Simulation summary

1. the gas-phase dissociative ionization e⁻ + Mo(CO)5(thf) → Mo(CO)4(thf) + CO⁺ + 2 e⁻, thf: tetrahydrofuran: B2GP-PLYP-D3(BJ)//ωB97X-D3(BJ) (remark: not checked against measurements) thermochemical threshold energy at 0 K 15.54 eV
2. amorphous InGaZnO₄, In atom (bonded to 6 O; 3.10 Å from the defect) at an O vacancy (charge +2; the missing O was bonded to 2 Ga and 1 Zn; nearest metals Zn at 2.1 Å, Ga at 2.4 Å, Zn at 2.9 Å, Ga at 2.9 Å and In at 3.1 Å): LAK on r²SCAN geometries (remark: such values missed their lab check, which had only other elements; a learned potential made the glass) quadrupole coupling C_Q of ¹¹⁵In 151 MHz
3. beta-Si3N4 [P63/m], Tc on Si's site, charge +1, spin 1, about Cs symmetry, nucleus: Si with 4 N at 1.71 to 1.75 Å, 3.13 Å from the atom with the most spin: HSE06 (remark: the isotropic part lacks core polarization) principal ²⁹Si hyperfine value (smallest in size) -5.50 MHz, principal ²⁹Si hyperfine value (middle in size) -5.61 MHz, principal ²⁹Si hyperfine value (largest in size) -8.89 MHz
4. antiparallel bilayer of CdI2-type ZnBr2 on PtSe2 sliding from AbC AcB to AbC BaC stacking, sites lettered from the bottom, anions in capitals, strained to a common lattice: HSE06-D3(BJ) on r²SCAN+rVV10 geometries (remark: not checked against measurements) change in the electrostatic potential step (vacuum above minus below) -64.0 mV, switchable 2D polarization (half the magnitude of the change in the vertical dipole per area) 0.283 pC/m
5. Hf-O bond breaking in the cluster Hf(OH)₃-OTi(OH)₃, modelling doped or mixed HfO₂, by HF₂⁻ in aqueous solution, 3 further explicit waters, etchant at 1 mol/L, a path on which the metal first binds the new group: ωB97M-V/SMD//B3LYP-D4 (remark: this method missed its lab check; includes the metal's uptake of water; the metal may hold too few waters; forms with a further bridge, which can be much lower, were left out) Gibbs energy of the reactant complex relative to the separated reactants (25 °C) -60.8 kJ/mol, Gibbs energy of the first transition state relative to the separated reactants (Hf-F forms, 25 °C) -21.4 kJ/mol, Gibbs energy of the second transition state relative to the separated reactants (Hf-F forms, 25 °C) -64.7 kJ/mol, Gibbs energy of the third transition state relative to the separated reactants (2 H transfers, 25 °C) -79.7 kJ/mol
6. otherwise clean germanium (001)-(2×1) surface, reaction CH3* + H* → CH4(g) (recombinative desorption) at facing atoms of two dimer rows (Ge-CH3 and Sn-H), 2.56 nm² cell: r²SCAN+rVV10 zero-point correction to the activation barrier -0.05 eV, zero-point correction to the reaction energy (to the separated products) 0.04 eV
7. layered perovskite Sr₄Ti₃O₁₀ (Ruddlesden-Popper type) with Pb occupying 2 of the Sr sites in every 2 formula units, lowest arrangement found, stress-free, space group P1, the ideal Ruddlesden-Popper cell's axes a ≤ b: PBEsol (remark: not checked against measurements; functionals disagree on whether it's polar; the cell is polar, so this may be a frozen ferroelectric's response; includes local shifts around the defects) ionic polarization from formal charges 1.4 μC/cm²
8. AlI₃* dissociation to AlI₂* + I* on the (110) face of Al-terminated Al₃Ta carrying 3.6 N(CH₃)₂ per nm², 1.4 nm² cell: harmonic transition-state theory on optB88-vdW//rev-vdW-DF2 (remark: the same calculation in rev-vdW-DF2 missed its lab check on clean surfaces' barriers; the layer rearranges into a higher form than its reference, and a lower one may exist; no saddle, and the path may rise further; may be too fast, as any rise to the separated fragments isn't counted) log10 of the reaction probability per collision from the gas (300 °C, if the layer doesn't block it) -0.2
9. magnesium oxide, B_{Mg}-Li_{Mg} pair, charge -1, spin 1/2, about Cs symmetry, nucleus: O with 5 Mg at 1.96 to 2.05 Å, 2.8 Å from the atom with the most spin, mean of 2 alike: HSE06 isotropic ¹⁷O hyperfine coupling a -40.3 MHz, axial ¹⁷O hyperfine coupling b (A∥ = a + 2b) -4.16 MHz, quadrupole coupling eQVzz/h of ¹⁷O 1.66 MHz, field-gradient asymmetry η 0.11, net spin on the atom (in its Voronoi cell) 0.039 electrons, net s spin on the atom (in its PAW sphere) 0.004 electrons
10. reactant complex of the gas-phase abstraction Al(CH3CH(CH3)O)(CH3)2 + Br → Al(CH3CH(CH2)O)(CH3)2 + HBr, doublet: PBE0-D3(BJ)//ωB97X-D3(BJ) (remark: not checked against measurements) enthalpy at 298 K relative to the separated reactants -134.9 kJ/mol
11. amorphous indium zinc oxide with an atomic In:Zn ratio of 5:1, O atom (neighbours Zn at 2.09 Å (which has 4 O), In at 2.11 Å (5 O), In at 2.16 Å (5 O), In at 2.21 Å (6 O)), defect-free, quenched sample 6, 1 eV broadening, energy scale calibrated to ZnO's measured peak: r²SCAN with half a core hole (remark: such values missed their lab check; a learned potential made the glass) onset of the O K-edge absorption (where the cross-section reaches 0.25 Mb) 531.67 eV, centroid of the O K-edge absorption (over 528 to 548 eV) 538.24 eV, peak energy of the O K-edge absorption (1st of 2 peaks) 533.6 eV, peak energy of the O K-edge absorption (2nd of 2 peaks) 537.2 eV
12. a 6-atom Co cluster on α-cristobalite SiO2(101) with 2.4 OSiMe3 and 2.4 OH per nm², lowest form found, unreacted with the surface: PBEsol (remark: the same calculation in r2SCAN+rVV10 missed its lab check; may include a change of the surface itself; an atom lies within the surface; includes the cost of raising sunken adatoms to the surface; a lower flat form between the capping groups may have been missed; rests on an intact structure that is metastable against reacting with the surface; a cluster changed between flat and heaped in this method; the flat form may be barely stable, or a saddle; the flat form isn't level) binding energy per atom against isolated adatoms (positive if bound) 2.72 eV, energy to detach one atom as an isolated adatom 3.78 eV
13. fluorinated (1̄11)-oriented slab of monoclinic ZrO₂ with 18.0 × 10¹⁴ fluorine atoms per cm², top Zr atom (originally bonded to 6 F; already out on the surface, 6.4 Å from its lattice site) carrying 1 PEt3, in a rebuilt form of the surface, 1.33 nm² cell: r²SCAN+rVV10 (remark: a state may be metastable; the surface has many rebuilt forms, and lower ones may exist; the surface is metastable, as it has a lower form) Bader charge of the Zr atom 2.75 e, total Bader charge of the ligands 0.25 e, outward displacement of the Zr atom -0.13 Å, length of the Zr atom's shortest bond to the surface 2.09 Å, number of the Zr atom's remaining bonds to the surface 3
14. antipolar orthorhombic (Pbca) HfO₂ co-doped with 3.12 cat.% Y and 3.12 cat.% V, stress-free, one quasi-random Hf30YVO64 cell: LDA (remark: not checked against measurements) energy relative to the polar Pca21 phase -18.0 meV per formula unit
15. aluminum nitride, Li_{Al}-S_{N} pair, charge +1, spin 1, about Cs symmetry, nucleus: Al with 4 N at 1.87 to 1.89 Å, 1.89 Å from the atom with the most spin, mean of 4 alike: PBEsol on HSE06 geometries quadrupole coupling eQVzz/h of ²⁷Al -3.23 MHz, net spin on the atom (in its Voronoi cell) 0.000 electrons
16. hexagonal germanium nitride [P6₃/m], β-Si3N4-type structure, in tension along [2-1-10], other stresses relaxed: r²SCAN strain energy (at 15% tensile strain) 191.4 meV/atom, strain energy (at 17.5% tensile strain) 254.4 meV/atom, strain energy (at 18.8% tensile strain) 287.6 meV/atom, strain energy (at 19.4% tensile strain) 304.6 meV/atom
17. surface reaction SiH₂Cl₂(a) → SiH₂Cl(a) + Cl(a) on the Si termination of tetragonal WSi₂(112) in the presence of 8.0 preadsorbed Cl atoms per nm², 1.24 nm² cell: r²SCAN+rVV10//rev-vdW-DF2 (remark: the same calculation in rev-vdW-DF2 missed its lab check on clean surfaces' barriers; the layer has a lower arrangement that the search missed; the barrier may be too high, as the path starts above the reactants' lowest state; the surface itself rearranges; counts from the reactant's rearranged layer; the top may be too high, as its layer is in a higher form than the reactant's; may include a further rebuilding of the surface) energy of the transition state relative to the gas-phase reactant 2.07 eV, energy of the transition state less that on the clean surface, both relative to the gas 1.89 eV
18. amorphous Ga-Zn oxide (Ga:Zn = 1:1), O atom (bonded to 1 Ga and 3 Zn; 3.90 Å from the defect) at interstitial H (charge -1; as a hydroxyl; nearest metals Ga at 2.5 Å, Zn at 2.6 Å, Zn at 2.7 Å, Ga at 2.7 Å and Ga at 3.6 Å): LAK on r²SCAN geometries (remark: such values missed their lab check; a learned potential made the glass; metals trap two of the electrons; includes a lasting rearrangement of the glass) quadrupole coupling C_Q of ¹⁷O 1.72 MHz
19. (011̄2) GaF₃ at the fivefold site, reaction Ga(CO)2* + 3 F* → Ga vacancy + GaF3(CO)2(g) at a top Ga atom (originally bonded to 5 F), 2.01 nm² cell: HSE06-D3(BJ)//r²SCAN+rVV10 (remark: not checked against measurements; a state may be metastable) desorption energy of the etch product 2.66 eV
20. gaseous HfCl2(NEt2), name: dichloro(diethylamido)hafnium: G0W0@ωB97X-D3(BJ)//ωB97X-D3(BJ) (remark: not checked against measurements) binding energy of occupied level 7 (counted from the highest, with levels of like energy grouped) 12.5 eV, binding energy of occupied level 8 (counted from the highest, with levels of like energy grouped) 12.7 eV, binding energy of occupied level 9 (counted from the highest, with levels of like energy grouped) 13.1 eV, binding energy of occupied level 10 (counted from the highest, with levels of like energy grouped) 13.1 eV, binding energy of occupied level 11 (counted from the highest, with levels of like energy grouped) 13.6 eV, binding energy of occupied level 12 (counted from the highest, with levels of like energy grouped) 14.0 eV
21. SiH₂Cl₂(ads) → SiHCl₂(ads) + H(ads) on Ni-terminated δ-Ni₂Si(100) (axes b < a < c), Cl-precovered at 5.7 nm⁻², 1.05 nm² cell: harmonic transition-state theory on optB88-vdW//rev-vdW-DF2 (remark: the same calculation in rev-vdW-DF2 missed its lab check on clean surfaces' barriers) log10 of the reaction probability per collision from the gas (300 °C, if the layer doesn't block it) 0.0
22. cubic gallium arsenide [F4̄3m], Li interstitial at the Ga-core 30° Shockley partial dislocation, Burgers vector 1/6⟨112⟩, line along ⟨110⟩, glide plane (111), core structure: glide set, with its core atoms paired along the line, one defect per 16.0 Å of line: HSE06 on r²SCAN geometries (remark: not checked against measurements) most stable charge state (at the core, Fermi level at mid-gap) 1 e, most stable charge state (in the bulk, Fermi level at mid-gap) 1 e
23. decomposition of surface-bound CH₃CH(CH₃)OH to surface-bound CH₃CH(CH₃)O and H on Mo(110) with 1.7 coadsorbed C₆H₆ per nm², 1.75 nm² cell: optB88-vdW//rev-vdW-DF2 (remark: the same calculation in rev-vdW-DF2 missed its lab check on clean surfaces' barriers; any barrier to entering the layer is left out) energy of the transition state relative to the gas-phase reactant -0.73 eV
24. cubic scandium trialuminide [Pm3̄m], unsupported 1.3-nm-thick nanosheet with (110) faces, made, 9 atomic layers, both faces Al-terminated, with 4.2 N atoms/nm² adsorbed in an ordered layer on the top face, 300 K, current along [001]: RPBE on rescaled r²SCAN geometries (remark: not checked against measurements) ballistic conductance per width 7.79 G₀/nm, ballistic conductance per cross-sectional area 0.458 ×10¹⁵ S/m², ratio to the bulk's ballistic conductance per area 0.799, ratio to the bulk's conductivity (at the same constant relaxation time) 0.511, ratio to the clean film's ballistic conductance (along the same crystal direction) 0.755
25. a-In–Ga–Zn–O with cation ratio In:Ga:Zn = 3:2:1, In atom (with a share of the trapped electrons; neighbours O at 2.11, 2.12 and 2.17 Å; nearest metal In at 2.90 Å; 3.02 Å from the defect) at interstitial H (charge -1; as a hydroxyl; nearest metals Ga at 2.4 Å, In at 2.5 Å, In at 2.8 Å, In at 3.0 Å and In at 3.6 Å): r²SCAN (remark: a learned potential made the glass; it may ionize in a larger cell; metals trap two of the electrons, and in HSE06 such forms are almost never as stable as charge +1) gain of s electrons in the atom's sphere (relative to the same atom without the defect) 0.17
26. single Ca atom on freestanding InSe monolayer with one Se vacancy in the top Se layer: rev-vdW-DF2 on r²SCAN+rVV10 geometries (remark: the same calculation in r2SCAN+rVV10 missed its lab check) energy relative to the free atom (at the transition state for passing through) -1.34 eV, energy relative to an adatom on the pristine sheet (at the transition state for passing through) 0.31 eV
27. amorphous HfO2 with 6.7 OH per nm², Hf atom (in C7H12HfNO; bonded to N, O and 5 C, and to 2 O of the surface) of the adsorbed product of the step O-Hf(C5H5)(NMe2)2* + H2O → O-Hf(C5H5)(NMe2)(OH)* + HNMe2 (earlier: HfCp(NMe2)3 binds at O-H and loses NMe2 as HNMe2), coverage 0.84 per nm²: PBEsol ΔSCF on r²SCAN+rVV10 geometries (remark: its lab check passed, but had no case like this; one small patch, and a learned potential made the glass; its calibration, in a metal, may not carry over; the product may have lower forms; less sure for a transition metal in a compound) core-level Hf 4f7/2 binding energy (from the vacuum level of the adsorbate-free surface, calibrated to one measured line) 20.08 eV
28. clean Ag(111), band of the symmetric C-H stretch of CH3 bonded to Si (3 modes per cell) at the reacting site after the step SiMe3(NMe2) → SiMe3* + NMe2*, 1.2 nm² cell: rev-vdW-DF2 (remark: not checked against measurements; the product may have lower forms) infrared intensity (per cell, field normal to the surface) 10 km/mol
29. cluster of 6 Sb atoms on a single layer of 1T-PtSe₂, lowest form found, unreacted with the surface: r²SCAN+rVV10 (remark: this method missed its lab check; the intact adatom is only metastable) binding energy per atom against isolated adatoms (positive if bound) 1.77 eV, energy to detach one atom as an isolated adatom 2.09 eV
30. TiSi2 [Cmcm], dissolved W, rich limits set by the pure elements or spontaneous vacancies, ignoring other compounds: RPBE on r²SCAN geometries (remark: the same calculation in r2SCAN missed its lab check; this route is in doubt) equilibrium activation energy of diffusion by Ti vacancies, from its most stable site (Ti-rich) 7.79 eV, equilibrium activation energy of diffusion by Ti vacancies, from its most stable site (Si-rich) 5.84 eV
31. monoclinic zirconia, Cl_{O}-Ga_{Zr} pair, charge -1, spin 1/2, on the O site with 3 Zr at a mean 2.09 Å, about C1 symmetry, nucleus: Cl with 1 Ga at 2.34 Å and 2 Zr at 2.51 to 2.54 Å, part of the defect, 2.51 Å from the atom with the most spin: DD-PBE0 on HSE06 geometries (remark: this charge is never the stable one) quadrupole coupling eQVzz/h of ³⁵Cl -17.0 MHz, net spin on the atom (in its Voronoi cell) 0.010 electrons
32. triclinic ordered GeSe₀.₂₅S₀.₇₅ [P1̄], Alᵢ defect, an ordered alloy: HSE06 (remark: a further charge may be stable; a lower state may be missing; this method missed its lab check) highest stable charge 3 e, lowest stable charge 0.00 e